Calculated properties

polar Pca2₁ phase of HfO₂ with 12.5 cat.% Y and 6.25 cat.% W, cell and ions relaxed to zero stress, single Hf₂₆Y₄W₂O₆₄ SQS cell, single-domain state, 1 along the long axis, 3 along P measured from the fluorite phase / r²SCAN+rVV10 (remark: not checked against measurements) / elastic constant C11 335 GPa / elastic constant C22 373 GPa / elastic constant C33 371 GPa / elastic constant C23 122 GPa / elastic constant C13 99 GPa / elastic constant C12 128 GPa
calcium- and hafnium-codoped wurtzite Al₀.₆₇Sc₀.₃₃N, with 4.17% and 4.17% of cation sites occupied, respectively, single-domain, fully relaxed Al₂₈Sc₁₆Hf₂Ca₂N₄₈ supercell, one special quasi-random structure / r2SCAN (remark: not checked against measurements) / elastic constant C11 284 GPa / elastic constant C12 145 GPa / elastic constant C13 130 GPa / elastic constant C33 194 GPa / elastic constant C44 96 GPa
polar orthorhombic (Pca21) ZrO₂ with Sn on 6.25% of the cation sites, one Zr₃₀Sn₂O₆₄ quasi-random supercell as a single-domain (111) film, equibiaxial strain of -2%, Voigt axes set with 1 on the long axis and 3 on the polarization vector counted from the fluorite structure / r2SCAN (remark: not checked against measurements) / elastic constant C11 388 GPa / elastic constant C22 394 GPa / elastic constant C33 376 GPa / elastic constant C23 129 GPa / elastic constant C13 115 GPa / elastic constant C12 158 GPa
polar orthorhombic (Pca21) HfO2 with Mg on 3.12% of the cation sites and Nb on 6.25% of the cation sites, stress-free, one quasi-random Hf29Nb2MgO64 cell, single domain, axis 1 the long one and 3 along the polarization as counted from fluorite / r²SCAN+rVV10 (remark: not checked against measurements) / elastic constant C11 393 GPa / elastic constant C22 408 GPa / elastic constant C33 398 GPa / elastic constant C23 130 GPa / elastic constant C13 111 GPa / elastic constant C12 149 GPa
wz-ZnS with a cation-site Mg concentration of 16.7%, single-domain, fully relaxed Zn₄₀Mg₈S₄₈ supercell, one special quasi-random structure / LDA (remark: not checked against measurements) / elastic constant C11 126 GPa / elastic constant C12 63 GPa / elastic constant C13 51 GPa / elastic constant C33 146 GPa / elastic constant C44 27 GPa
polar orthorhombic (Pca21) HfO2 with Ba on 6.25% of the cation sites and Ta on 12.5% of the cation sites, stress-free, one quasi-random Hf26Ta4Ba2O64 cell, single domain, axis 1 the long one and 3 along the polarization as counted from fluorite / HSE06 (remark: not checked against measurements) / elastic constant C11 254 GPa / elastic constant C22 351 GPa / elastic constant C33 327 GPa / elastic constant C23 103 GPa / elastic constant C13 58 GPa / elastic constant C12 95 GPa
polar orthorhombic (Pca21) Hf0.5Zr0.5O2 with Ba on 3.12% of the cation sites and W on 3.12% of the cation sites, stress-free, one quasi-random Hf15Zr15BaWO64 cell, single domain, axis 1 the long one and 3 along the polarization as counted from fluorite / r2SCAN (remark: not checked against measurements) / elastic constant C11 259 GPa / elastic constant C22 366 GPa / elastic constant C33 351 GPa / elastic constant C23 121 GPa / elastic constant C13 70 GPa / elastic constant C12 104 GPa
polar orthorhombic (Pca21) Hf0.5Zr0.5O2 with Sc on 9.38% of the cation sites and V on 9.38% of the cation sites, stress-free, one quasi-random Hf13Zr13Sc3V3O64 cell, single domain, axis 1 the long one and 3 along the polarization as counted from fluorite / HSE06 (remark: not checked against measurements) / elastic constant C11 277 GPa / elastic constant C22 351 GPa / elastic constant C33 366 GPa / elastic constant C23 120 GPa / elastic constant C13 72 GPa / elastic constant C12 100 GPa